DFT results

PBEsol + Landauer transport predicts that the aluminum-containing Σ = 3 (111)[1-10] symmetrical tilt (coherent twin) boundary in face-centred cubic Cu (sitting substitutionally on Cu positions, solute excess counted as 1.51 solute atoms per nm²) (remark: the same calculation in r2SCAN missed its lab check on pure metals' clean boundaries; the solute hardly binds there; the solute's site lies off the boundary plane; may not be converged) has a specific resistance added to the clean boundary's of 0.0081 fΩ m², a specific resistance of 0.0348 fΩ m², a mean electron reflection probability of 3.73 % and a Landauer conductance per area of 1.073 ×10¹⁵ S/m².
LAK + Landauer transport gives Σ5 (210)[001] symmetric tilt grain boundary of Cu3Au-type Al3Sc with substitutional S on Sc sites (solute coverage 2.68 atoms/nm²) (remark: the same calculation in r2SCAN missed its lab check on pure metals' clean boundaries; may not be converged) a specific resistance added to the clean boundary's of 0.65 fΩ m², a specific resistance of 2.21 fΩ m², a mean electron reflection probability of 55.9 % and a Landauer conductance per area of 0.2528 ×10¹⁵ S/m².
PBEsol + Landauer transport predicts that interstitial O at the asymmetric 52.2° grain boundary (3 -4 0)/(2 -11 10) (Σ75) in bcc Mo (site ranked 1 of 142 from the most stable by a learned potential, 0.67 solute atoms per nm²) (remark: the same calculation in r2SCAN missed its lab check on pure metals' clean boundaries) has a specific resistance added to the clean boundary's of 0.013 fΩ m², a specific resistance of 0.919 fΩ m², a mean electron reflection probability (incident from the (3 -4 0) grain) of 53.1 %, a mean electron reflection probability (incident from the (2 -11 10) grain) of 52.4 % and a Landauer conductance per area of 0.5742 ×10¹⁵ S/m².
PBEsol with spin–orbit coupling + Landauer transport predicts that the sulfur-containing Σ = 3 (111)[1-10] symmetrical tilt (coherent twin) boundary in face-centred cubic Ir (sitting substitutionally on Ir positions, solute excess counted as 1.3 solute atoms per nm²) (remark: the same calculation in r2SCAN missed its lab check on pure metals' clean boundaries; may not be converged) has a specific resistance added to the clean boundary's of 0.116 fΩ m², a specific resistance of 0.253 fΩ m², a mean electron reflection probability of 31.5 % and a Landauer conductance per area of 1.243 ×10¹⁵ S/m².
r2SCAN + Landauer transport gives a symmetric Σ5 [001] tilt grain boundary on the (310) plane of CsCl-type RuAl containing Cl in place of Al (solute coverage 3.55 atoms/nm²) (remark: this method missed its lab check on pure metals' clean boundaries; the functionals differ widely on the added resistance; may not be converged) a specific resistance added to the clean boundary's of 0.13 fΩ m², a specific resistance of 2.51 fΩ m², a mean electron reflection probability of 76.6 % and a Landauer conductance per area of 0.3054 ×10¹⁵ S/m².
PBEsol + Landauer transport gives N in the asymmetric (10 -6 -4 1)/(8 -6 -2 -9) boundary of a 70°-misoriented hcp Ru bicrystal (lowest-lying configuration found, 1.99 solute atoms nm⁻²) (remark: the same calculation in r2SCAN missed its lab check on pure metals' clean boundaries; a lower structure may exist) a specific resistance added to the clean boundary's of 0.009 fΩ m², a specific resistance of 0.772 fΩ m², a mean electron reflection probability (incident from the (10 -6 -4 1) grain) of 51.9 %, a mean electron reflection probability (incident from the (8 -6 -2 -9) grain) of 57.7 % and a Landauer conductance per area of 0.7100 ×10¹⁵ S/m².
r2SCAN + Landauer transport gives Al substituting for Ir at the asymmetric 52.2° grain boundary (3 -4 0)/(2 -11 10) (Σ75) in CsCl-type IrAl (lowest arrangement found, 2.98 antisite atoms per nm²) (remark: this method missed its lab check on pure metals' clean boundaries; includes any change in the boundary's own structure; a lower structure may exist; may not be converged) a specific resistance added to the clean boundary's of -0.080 fΩ m².
r2SCAN + Landauer transport predicts that Ni substituting for Al at the asymmetric 35.4° grain boundary (1 -4 1)/(-11 -4 5) (Σ27) in CsCl-type NiAl (lowest arrangement found, 7.66 antisite atoms per nm²) (remark: this method missed its lab check on pure metals' clean boundaries; includes any change in the boundary's own structure; may depend on the cell's size) has a specific resistance added to the clean boundary's of 0.245 fΩ m².
LAK + Landauer transport gives substitutional P on Al sites at the θ-CuAl2 (112)[1-10] symmetric tilt boundary (solute coverage 1.21 atoms/nm²) (remark: the same calculation in r2SCAN missed its lab check on pure metals' clean boundaries; may include another fault beside the boundary; a lower structure may exist; may not be converged) a specific resistance added to the clean boundary's of 0.11 fΩ m², a specific resistance of 0.723 fΩ m², a mean electron reflection probability of 41.3 % and a Landauer conductance per area of 0.5717 ×10¹⁵ S/m².
r2SCAN + Landauer transport gives the N-decorated Σ7(321)/[-111] STGB in fcc-Rh (interstitial, 3.7 solute atoms/nm²) (remark: this method missed its lab check on pure metals' clean boundaries; may not be converged) a specific resistance added to the clean boundary's of 0.011 fΩ m², a specific resistance of 0.515 fΩ m², a mean electron reflection probability of 54.3 % and a Landauer conductance per area of 1.055 ×10¹⁵ S/m².